Cu substituting for Ni (next to 8 Fe, 3 Ni and 1 Pt) in Fe5PtNi4 (space group P2/m) (25% Cu) was studied in DFT (PBE), where its electronic density of states near the Fermi level (within about 0.4 eV) equals 0.771 states/eV per atom, its spin polarization P close to the Fermi level equals -48.28 %, its net μ_spin per cell equals 15.65 μ_B and its maximum local spin moment equals 2.710 μ_B.

Within DFT (r2SCAN), Ta3SiGe4 (space group P-43m, no. 215) is found to have an electronic density of states near the Fermi level (within about 0.4 eV) of 0.686 states/eV per atom.

In substituting for Si (site 4 of 5) in SnSi5 (space group P-3m1) (1 in 30) was studied in DFT-LDA, where its electronic density of states near the Fermi level (within about 0.4 eV) equals 0.116 states/eV per atom.

Zr3Cu3PdSi2 (space group P-62m, no. 189) was studied in DFT-LDA, where its electronic density of states near the Fermi level (within about 0.4 eV) equals 0.501 states/eV per atom.